When the (Mg_Ga–O_P) defect complex in zincblende GaP (charge -1, spin 1/2, about Cs symmetry, nucleus: P with 4 Ga at 2.35 to 2.37 Å, 2.36 Å from the atom with the most spin, mean of 2 alike) is calculated with DD-PBE0 on HSE06 geometries (remark: the isotropic part lacks core polarization), the isotropic hfcc a(³¹P) is 111 MHz and the ³¹P anisotropic hyperfine coupling constant b (A∥ = a + 2b) is 16.7 MHz.